We ran r²SCAN on orthorhombic CuNi4Nd (Cmmm) and found that its cell volume per atom is 13.9 A^3/atom.